## Sr$_{2}$NaCBr (space group P4mm)
PBE results
average volume per atom: 30.8 Å³ per atom